First-principles data

cubic SrSe (100)/tetragonal Sr₃Ti₂O₇ (001) stack; r2SCAN+rVV10; ideal work of separation: 0.45 J/m2; shortest nearest-neighbor distance across the interface: 2.50 Å; interface dipole: 0.59 eV
hexagonal MoTe₂ (0001)/anti-K2NiF4-type Ca₄P₂O (001) stack; r2SCAN+rVV10; ideal work of separation: 0.48 J/m2; shortest nearest-neighbor distance across the interface: 3.36 Å; interface dipole: 0.75 eV
orthorhombic Sb₂Se₃ (100)/orthorhombic Sr₂Nb₂O₇ (010) stack; r2SCAN+rVV10; ideal work of separation: 0.30 J/m2; shortest nearest-neighbor distance across the interface: 2.85 Å; interface dipole: 0.07 eV
tetragonal FePt (101)/cubic Laves phase YRh₂ (111) stack; r2SCAN+rVV10; ideal work of separation: 3.59 J/m2; shortest nearest-neighbor distance across the interface: 2.63 Å; contact potential difference (CPD): 1.29 eV
tetragonal CuGaTe₂ (110)/chalcopyrite CuAlTe₂ (110) stack; r2SCAN+rVV10; work of separation W_sep: 1.03 J/m2; distance between the closest film and substrate atoms: 2.55 Å; interface dipole: -0.05 eV
Mo (110) on Mn5Si3-type Ti₅Si₃ (101̄0); r2SCAN+rVV10; ideal work of separation: 4.63 J/m2; min(W_sep, 2γ_metal): 4.63 J/m2; contact angle (CA): 68 degrees; vertical distance across the interface: 1.96 Å
TiSi₂ (010) [Cmcm]/monoclinic Nb₂O₅ (111) stack; r2SCAN+rVV10 (remark: this method failed a lab check: work of separation); ideal work of separation: 1.95 J/m2
orthorhombic PtO₂ (110)/rhombohedral MgPdF₆ (213̄2̄) stack; r2SCAN+rVV10; ideal work of separation: 1.10 J/m2; shortest nearest-neighbor distance across the interface: 1.99 Å; interface dipole: -0.88 eV
hexagonal MoS₂ (0001)/cubic HfO₂ (111) stack; r2SCAN+rVV10; ideal work of separation: 0.36 J/m2; shortest nearest-neighbor distance across the interface: 3.11 Å; interface dipole: -0.05 eV
cubic Nb₃Pt (100)/monoclinic NbSb₂ (201̄) stack; r2SCAN+rVV10; ideal work of separation: 2.87 J/m2; shortest nearest-neighbor distance across the interface: 2.70 Å; contact potential difference (CPD): -0.39 eV
cubic InP (111)B/rhombohedral RbNdSe₂ (0001) stack; r2SCAN+rVV10; ideal work of separation: 0.68 J/m2; shortest nearest-neighbor distance across the interface: 2.78 Å; interface dipole: 3.29 eV
TiN(001) on YSi(010) (CrB structure); r2SCAN+rVV10; ideal work of separation: 1.42 J/m2; min(W_sep, 2γ_metal): 1.42 J/m2; contact angle (CA): 102 degrees; vertical distance across the interface: 2.59 Å
fcc Cu (111)/palmierite-type Ba₃V₂O₈ (0001) stack; r2SCAN+rVV10 (remark: this method failed a lab check: work of separation); ideal work of separation: 0.41 J/m2
P21/c MoO2(010) on Cmcm CaAg(010); r2SCAN+rVV10; ideal work of separation: 1.96 J/m2; shortest nearest-neighbor distance across the interface: 2.15 Å; contact potential difference (CPD): 3.42 eV
monoclinic As₂Te₃ (201)/cubic InP (110) stack; r2SCAN+rVV10; ideal work of separation: 0.31 J/m2; shortest nearest-neighbor distance across the interface: 3.01 Å; interface dipole: -0.48 eV
C49 ZrSi₂ (001)/trigonal BaMg₂As₂ (101̄1) stack; r2SCAN+rVV10 (remark: this method failed a lab check: work of separation); ideal work of separation: 0.98 J/m2